Simulation summary

## Rh (space group Fm$\bar{3}$m, #225), phosphorus at a substitutional site (P$_\text{Rh}$)
LAK + defect scattering theory results
dρ_0/dc (c → 0): 3.75 μΩ cm per at.%

## clean CoSi$_{2}$(111) with the surface stacking sequence Si/Co/Si, N atom (bonded to 2 C and Hf) of intact adsorbed Hf(NMe2)4, surface concentration Γ = 0.91 nm⁻²
r2SCAN ΔSCF on r2SCAN+rVV10 geometries results
remark: not checked against measurements
ΔBE_initial(N 1s) vs. N bonded to 2 C and Hf in Hf(NMe2)4(g), with Φ of the adsorbate-free surface added: 2.13 eV

## the reaction Ni(Me-amd)2* + H* → Ni(Me-amd)* + HMe-amd* on Ni-terminated δ-Ni2Si(100) (axes b < a < c), HMe-amd: N,N'-dimethylacetamidine, Me-amd: N,N'-dimethylacetamidinate
rev-vdW-DF2 results
remark: this method puts whole depositions too far uphill
reaction energy with each species adsorbed separately: -0.40 eV

## greenockite (CdS), phosphorus-on-cadmium substitution (P$_\text{Cd}$)
HSE06 hybrid DFT results
(3+/1+) charge transition level above the VBM: 0.89 eV
(3+/1+) charge transition level below the CBM: 1.34 eV

## gas-phase reaction HfH4 + HF → HfH3F + H2
ωB97M(2)//PBE0-D3(BJ) results
ΔH$_{rxn}$ at 298 K: -248.8 kJ/mol

## amorphous Si$_{3}$N$_{4}$ with surface densities of 4.3 NH$_{2}$ and 4.3 NH per nm², reaction [C5H9O2]* + Mo(CO)6 → [C5H9O2]Mo(CO)5* + CO at a full inhibitor layer of pivalic acid (bound by tBuCOOH + NH2* → C5H9O2* + NH3; 3.4 per nm²), 1.16 nm² surface unit cell
optB88-vdW//r2SCAN+rVV10 results
remark: not checked against measurements; from a constrained structure, not a true saddle; its edge-sharing tetrahedra may be unusually reactive; one patch of a glass that a learned potential made; the slab has a lower form
TS energy relative to separated reactants: 1.25 eV
E$_{a}$ from the adsorbed state: 1.74 eV

## (110)-oriented silicon terminated with one hydrogen per topmost surface atom, reaction Si-H* + Si2H6 → Si-SiH2(SiH3)* + H2, 1.25 nm² surface unit cell, gas-phase pressure of 10 Pa
transition-state theory on r2SCAN+rVV10 results
remark: this method missed its lab check on sticking probabilities; with estimated vibrations
log10 of the net rate per site in s⁻¹ at 150 °C, ignoring competing reactions: -26.3
log10 of the net rate per site in s⁻¹ at 250 °C, ignoring competing reactions: -21.0
log10 of the net rate per site in s⁻¹ at 350 °C, ignoring competing reactions: -17.4
log10 of the net rate per site in s⁻¹ at 450 °C, ignoring competing reactions: -14.7

## Ta((CH3)3CNH)(NH2) adsorbed on N-terminated ε-TaN(10-11)
rev-vdW-DF2 results
net atoms-in-molecules (AIM) charge of the adsorbate: -0.13 e
ΔWF on adsorption, 1.12 nm² per adsorbate: -1.25 eV
maximum harmonic vibrational wavenumber of the adsorbate: 3420 cm^-1

## breaking of the Zr-O bond in a cluster model of ZrO$_{2}$, Zr(OH)$_{3}$-OZr(OH)$_{3}$, by aqueous H$_{2}$O$_{2}$ along a pathway that preserves the latter's O-O bond, explicit solvation by 3 further H2O, 1 mol dm⁻³ etchant, mechanism in which the metal first coordinates the new ligand
ωB97M-V/C-PCM//B3LYP-D4 results
remark: this method missed its lab check; includes the metal's uptake of water; the metal may hold too few waters; forms with a further bridge, which can be much lower, were left out
free energy of intermediate 3 with respect to the isolated reactants at 25 °C (bond not yet cleaved, metal bearing a new group other than water): -132.7 kJ/mol
ΔG(TS4) vs. separated reactants (Zr–O cleavage, 25 °C): -54.6 kJ/mol
Gibbs free energy of the product complex relative to the separated reactants at 25 °C: -109.8 kJ/mol

## a-InGaZnO (In:Ga:Zn = 3:2:1), O atom (bonded to 1 In, 2 Ga and 1 Zn; 2.82 Å from the defect) at an O vacancy (charge 0; the missing O was bonded to 2 In, 1 Ga and 1 Zn; nearest metals Zn at 1.7 Å, Ga at 1.7 Å, In at 2.6 Å, In at 3.0 Å and In at 3.7 Å)
r2SCAN meta-GGA results
remark: not checked against measurements; a learned potential made the glass; with the core hole its sign may differ
initial-state chemical shift of the O 1s binding energy from its mean in the defect-free film: 1.15 eV
initial-state chemical shift of the O 1s XPS binding energy from the same atom's defect-free value: 0.03 eV

## Mg/Zr co-doped rocksalt AlN with 16.7% Mg and 16.7% Zr on the cation sites, stress-free, Al$_{32}$Mg$_{8}$Zr$_{8}$N$_{48}$ SQS supercell, one configuration
r2SCAN+rVV10 results
remark: this method missed its lab check
E − E$_{wz}$: 139.2 meV per formula unit

## elementary step SiH$_{3}$SiH$_{2}$* + * → SiH$_{3}$* + SiH$_{2}$* on Ru(10$\bar{1}$5)
harmonic transition-state theory on r2SCAN+rVV10//rev-vdW-DF2 results
remark: the same calculation in rev-vdW-DF2 missed its lab check on barriers; a lower path, on which other bonds change too, may exist
log10 of the reverse rate constant in s⁻¹ at 300 °C, per site at unit coverages: 3.8

## α-cristobalite SiO$_{2}$(101) with single silanols (one OH per surface Si) at 4.9 per nm², reaction O-AlCl2* + H2O → O-AlCl(OH)* + HCl (co-reactant's ligand exchange; following O-H* + AlCl3 → O-AlCl2* + HCl; the grafted Al is bonded to one O and one OH of the surface), surface cell area 1.63 nm²
HSE06-D3(BJ)//r2SCAN+rVV10 results
remark: r2SCAN+rVV10 missed its lab check on barriers; a higher saddle may lie on the way
activation barrier from the adsorbed state: 1.16 eV
transition state energy with respect to the isolated reactants: 0.21 eV
backward barrier from the adsorbed products: 0.42 eV
maximum uphill energy along the full pathway through desorption, from any state to any later one: 1.25 eV

## V_O near the SiO$_{2}$/GaN interface on the polar faces of GaN, 6.1 Å into the amorphous SiO2 from interface 1, the Ga face, (0001), of GaN against SiO2, total charge 0, reaction: Si-Si + H2O → Si-OH + H-Si
HSE06 hybrid DFT results
remark: one path at one site in one model; may include a change elsewhere in the stack; not checked against measurements
relative energy of the initial state (zero: separated neutral site and H$_{2}$O gas molecule): 0.05 eV
E$_{TS}$ relative to neutral site + H$_{2}$O(g): 0.92 eV
ΔE$_{FS}$ vs. neutral site + H$_{2}$O(g): -2.61 eV

## 1:1 complex formation in water (SiF$_{2}$(OH)$_{2}$(H$_{2}$O) + HF ⇄ SiF$_{3}$(OH)(H$_{2}$O)$_{2}$)
r2SCAN-D4/SMD//B3LYP-D4 with 12 explicit outer waters results
remark: not checked against measurements, and ωB97M-V/SMD's mean absolute error on binding constants is 1.8 log units
logarithm of the equilibrium constant (log_10 K) at 25 °C: 2.3

## H-covered GaP(001)-2×2, reaction InCH3(g) → InCH3* (adsorption of a growth species), one H on each dimer, 1.18 nm² cell
r2SCAN+rVV10 results
change in the cell's outward dipole (with the molecule adsorbed, from the slab before adsorption): -0.02 e Å